1. underdense amorphous InGaZnO<sub>4</sub> of density 4.75 g/cm³, O atom (bonded to 1 In, 1 Ga and 1 Zn; 3.86 Å from the defect) at an O vacancy (charge +2; the missing O was bonded to 1 In and 2 Ga; nearest metals Ga at 1.9 Å, Ga at 2.0 Å, In at 2.4 Å, Ga at 3.3 Å and Ga at 3.5 Å): DFT-r2SCAN (remark: such values missed their lab check; a learned potential made the glass) nuclear quadrupole coupling constant C_Q of ¹⁷O 4.12 MHz, EFG tensor asymmetry 0.80
2. In-Ga-Zn oxide (amorphous, 3:2:1 metal atomic ratio), O atom (bonded to 2 In and 1 Ga; 3.19 Å from the defect) at an O vacancy holding one H (charge +1; as H on metal; the missing O was bonded to 3 In and 1 Ga; nearest metals In at 1.9 Å, In at 2.2 Å, In at 2.6 Å, Ga at 2.7 Å and In at 3.8 Å): LAK on r²SCAN geometries (remark: such values missed their lab check; a learned potential made the glass) nuclear quadrupole coupling constant C_Q of ¹⁷O 4.94 MHz
3. In-Ga-Zn oxide (amorphous, 2:1:3 metal atomic ratio), O atom (bonded to 2 Ga and 1 Zn; 3.49 Å from the defect) at interstitial H (charge +1; as a hydroxyl; nearest metals Zn at 2.3 Å, Zn at 2.4 Å, Ga at 2.5 Å, In at 2.9 Å and In at 2.9 Å): DFT-r2SCAN (remark: such values missed their lab check; a learned potential made the glass) nuclear quadrupole coupling constant C_Q of ¹⁷O 3.82 MHz, EFG tensor asymmetry 0.69
4. In-Ga-O in the amorphous phase (In:Ga at. ratio 3:1), O atom (bonded to 1 In and 2 Ga; 3.00 Å from the defect) at an O vacancy (charge +2; the missing O was bonded to 3 In and 1 Ga; nearest metals Ga at 1.9 Å, In at 2.3 Å, In at 2.5 Å, In at 2.5 Å and In at 3.4 Å): LAK on r²SCAN geometries (remark: such values missed their lab check; a learned potential made the glass; includes a lasting rearrangement of the glass) nuclear quadrupole coupling constant C_Q of ¹⁷O 5.63 MHz
5. amorphous In-Ga-Zn oxide (In:Ga:Zn = 5:1:3), O atom (of a hydroxyl; neighbours Zn at 2.07 Å (which has 4 O), In at 2.19 Å (6 O), In at 2.29 Å (6 O); H at 0.987 Å; 0.99 Å from the defect) at interstitial H (charge -1; as a hydroxyl; nearest metals Zn at 2.4 Å, Zn at 2.4 Å, In at 2.7 Å, In at 2.7 Å and Ga at 2.7 Å): LAK on r²SCAN geometries (remark: such values missed their lab check; a learned potential made the glass; it may ionize in a larger cell; metals trap two of the electrons, and in HSE06 such forms are almost never as stable as charge +1) nuclear quadrupole coupling constant C_Q of ¹⁷O -5.03 MHz, EFG tensor asymmetry 0.49
6. In-Ga-Zn oxide (amorphous, 4:2:3 metal atomic ratio), O atom (bonded to 2 In and 1 Ga; 3.03 Å from the defect) at an O vacancy (charge +2; the missing O was bonded to 1 In, 1 Ga and 1 Zn; nearest metals Zn at 2.2 Å, In at 2.2 Å, Ga at 2.3 Å, Zn at 3.3 Å and In at 3.4 Å): DFT-r2SCAN (remark: such values missed their lab check; a learned potential made the glass) nuclear quadrupole coupling constant C_Q of ¹⁷O 5.20 MHz, EFG tensor asymmetry 0.49
7. amorphous In-Ga-Zn oxide (In:Ga:Zn = 3:1:2), O atom (bonded to 4 In and 1 Zn; to 3 In and 1 Zn without the defect; 3.89 Å from the defect) at an O vacancy holding one H (charge +1; as H on metal; the missing O was bonded to 3 In and 1 Ga; nearest metals In at 2.0 Å, In at 2.2 Å, In at 2.3 Å, Ga at 2.8 Å and Zn at 3.2 Å): HSE06 on r²SCAN geometries (remark: such values missed their lab check; a learned potential made the glass; the sign means little, as η is near 1) nuclear quadrupole coupling constant C_Q of ¹⁷O 1.72 MHz
8. In-Ga-O in the amorphous phase (In:Ga at. ratio 1:1), O atom (bonded to 2 In and 2 Ga; 2.82 Å from the defect) at an O vacancy holding one H (charge +1; as H on metal; the missing O was bonded to 3 In; nearest metals In at 2.0 Å, In at 2.2 Å, In at 2.5 Å, Ga at 3.4 Å and In at 3.4 Å): DFT-r2SCAN (remark: such values missed their lab check; a learned potential made the glass) nuclear quadrupole coupling constant C_Q of ¹⁷O 2.63 MHz, EFG tensor asymmetry 0.59
9. In-Ga-Zn oxide (amorphous, 1:2:1 metal atomic ratio), O atom (bonded to 1 In, 2 Ga and 1 Zn; 2.88 Å from the defect) at an O vacancy (charge +2; the missing O was bonded to 3 Ga; nearest metals Ga at 2.5 Å, Ga at 2.7 Å, Ga at 3.3 Å, Zn at 3.3 Å and Zn at 3.4 Å): HSE06 on r²SCAN geometries (remark: such values missed their lab check; a learned potential made the glass; includes a lasting rearrangement of the glass; the sign means little, as η is near 1) nuclear quadrupole coupling constant C_Q of ¹⁷O -3.22 MHz
10. In-Ga-Zn oxide (amorphous, 5:1:6 metal atomic ratio), O atom (bonded to 2 In and 2 Zn; 2.78 Å from the defect) at interstitial H (charge +1; as a hydroxyl; nearest metals Zn at 2.4 Å, Zn at 2.5 Å, In at 2.5 Å, Zn at 2.5 Å and Ga at 2.6 Å): HSE06 on r²SCAN geometries (remark: such values missed their lab check; a learned potential made the glass) nuclear quadrupole coupling constant C_Q of ¹⁷O -1.13 MHz
11. In-Ga-Zn oxide (amorphous, 1:3:2 metal atomic ratio), O atom (bonded to 1 Ga and 3 Zn at 1.85 to 2.25 Å), quenched, defect-free, sample ID 4: HSE06 on r²SCAN geometries (remark: such values missed their lab check; a learned potential made the glass) nuclear quadrupole coupling constant C_Q of ¹⁷O -1.84 MHz
12. In-Zn-O in the amorphous phase (In:Zn at. ratio 2:1), O atom (bonded to 4 In at 2.16 to 2.32 Å), quenched, defect-free, sample ID 1: DFT-r2SCAN (remark: such values missed their lab check; a learned potential made the glass) nuclear quadrupole coupling constant C_Q of ¹⁷O -1.96 MHz, EFG tensor asymmetry 0.83
13. amorphous In-Ga-Zn oxide (In:Ga:Zn = 2:3:1), O atom (bonded to 2 In and 1 Ga; 3.20 Å from the defect) at an O vacancy holding one H (charge +1; as H on metal; the missing O was bonded to 1 In and 2 Ga; nearest metals Ga at 2.0 Å, In at 2.0 Å, Ga at 2.4 Å, Ga at 3.5 Å and Zn at 3.5 Å): HSE06 on r²SCAN geometries (remark: such values missed their lab check; a learned potential made the glass) nuclear quadrupole coupling constant C_Q of ¹⁷O 5.40 MHz
14. In-Ga-Zn oxide (amorphous, 1:3:6 metal atomic ratio), O atom (bonded to 2 Ga and 2 Zn; 3.30 Å from the defect) at an O vacancy (charge 0; the missing O was bonded to 1 Ga and 2 Zn; nearest metals Zn at 1.6 Å, Ga at 1.6 Å, Zn at 2.2 Å, Zn at 2.6 Å and Ga at 3.3 Å): DFT-r2SCAN (remark: such values missed their lab check; a learned potential made the glass; the sign means little, as η is near 1) nuclear quadrupole coupling constant C_Q of ¹⁷O -2.92 MHz, EFG tensor asymmetry 0.92
15. amorphous In-Ga-Zn oxide (In:Ga:Zn = 1:1:4), O atom (bonded to 2 Ga and 2 Zn; 2.75 Å from the defect) at an O vacancy holding one H (charge -1; as H on metal; the missing O was bonded to 2 Ga and 1 Zn; nearest metals Ga at 1.8 Å, Zn at 1.9 Å, Ga at 2.7 Å, Ga at 3.1 Å and Ga at 3.4 Å): LAK on r²SCAN geometries (remark: such values missed their lab check; a learned potential made the glass; it may ionize in a larger cell; metals trap two of the electrons, and in HSE06 such forms are almost never as stable as charge +1) nuclear quadrupole coupling constant C_Q of ¹⁷O 3.59 MHz
16. In-Zn-O in the amorphous phase (In:Zn at. ratio 1:3), O atom (bonded to 1 In and 3 Zn at 1.91 to 2.16 Å) (the 3rd highest in coupling of 3 such), quenched, defect-free, sample ID 4: r²SCAN with semicore states (remark: such values missed their lab check; a learned potential made the glass) nuclear quadrupole coupling constant C_Q of ¹⁷O -3.02 MHz
17. In-Ga-Zn oxide (amorphous, 1:4:1 metal atomic ratio), O atom (bonded to 2 In and 2 Ga; 2.49 Å from the defect) at an O vacancy holding one H (charge -1; as H on metal; the missing O was bonded to 1 In and 2 Ga; nearest metals Ga at 1.4 Å, In at 1.9 Å, Ga at 2.1 Å, In at 3.4 Å and Ga at 3.5 Å): LAK on r²SCAN geometries (remark: such values missed their lab check; a learned potential made the glass; metals trap two of the electrons, and in HSE06 such forms are almost never as stable as charge +1; the sign means little, as η is near 1) nuclear quadrupole coupling constant C_Q of ¹⁷O 2.43 MHz
18. amorphous In-Ga oxide (In:Ga = 1:5), O atom (bonded to 3 Ga; 3.92 Å from the defect) at interstitial H (charge +1; as a hydroxyl; nearest metals Ga at 2.4 Å, Ga at 2.5 Å, In at 2.7 Å, Ga at 2.8 Å and Ga at 3.0 Å): DFT-r2SCAN (remark: such values missed their lab check; a learned potential made the glass) nuclear quadrupole coupling constant C_Q of ¹⁷O 5.96 MHz, EFG tensor asymmetry 0.53
19. In-Ga-Zn oxide (amorphous, 3:1:1 metal atomic ratio), O atom (bonded to 2 Ga and 1 Zn at 1.85 to 1.95 Å), quenched, defect-free, sample ID 4: DFT-r2SCAN (remark: such values missed their lab check; a learned potential made the glass) nuclear quadrupole coupling constant C_Q of ¹⁷O 4.18 MHz, EFG tensor asymmetry 0.41
20. amorphous In-Ga-Zn oxide (In:Ga:Zn = 1:1:2), O atom (bonded to 1 Ga and 2 Zn at 1.88 to 2.08 Å), defect-free, quenched sample 4: HSE06 on r²SCAN geometries (remark: such values missed their lab check; a learned potential made the glass) nuclear quadrupole coupling constant C_Q of ¹⁷O 4.62 MHz
21. Ga-Zn-O in the amorphous phase (Ga:Zn at. ratio 2:1), O atom (bonded to 3 Ga at 1.83 to 2.03 Å), quenched, defect-free, sample ID 2: LAK on r²SCAN geometries (remark: such values missed their lab check; a learned potential made the glass) nuclear quadrupole coupling constant C_Q of ¹⁷O 5.80 MHz
22. amorphous Ga-Zn oxide (Ga:Zn = 1:2), O atom (bonded to 1 Ga and 3 Zn; 3.22 Å from the defect) at an O vacancy holding one H (charge -1; as H on metal; the missing O was bonded to 2 Ga and 1 Zn; nearest metals Zn at 1.6 Å, Ga at 1.8 Å, Zn at 3.0 Å, Ga at 3.2 Å and Zn at 3.3 Å): DFT-r2SCAN (remark: such values missed their lab check; a learned potential made the glass; metals trap two of the electrons, and in HSE06 such forms are almost never as stable as charge +1) nuclear quadrupole coupling constant C_Q of ¹⁷O 2.99 MHz, EFG tensor asymmetry 0.45
23. Ga-Zn-O in the amorphous phase (Ga:Zn at. ratio 5:1), O atom (bonded to 2 Ga and 1 Zn; to 2 Ga and 2 Zn without the defect; 3.72 Å from the defect) at interstitial H (charge +1; as a hydroxyl; nearest metals Ga at 2.3 Å, Ga at 2.4 Å, Zn at 2.4 Å, Ga at 2.7 Å and Ga at 2.8 Å): LAK on r²SCAN geometries (remark: such values missed their lab check; a learned potential made the glass) nuclear quadrupole coupling constant C_Q of ¹⁷O -5.30 MHz
24. In-Zn-O in the amorphous phase (In:Zn at. ratio 5:1), O atom (bonded to 4 In; 2.96 Å from the defect) at an O vacancy holding one H (charge +1; as H on metal; the missing O was bonded to 3 In; nearest metals In at 2.1 Å, In at 2.3 Å, In at 2.5 Å, In at 3.1 Å and In at 3.2 Å): LAK on r²SCAN geometries (remark: such values missed their lab check; a learned potential made the glass) nuclear quadrupole coupling constant C_Q of ¹⁷O -2.35 MHz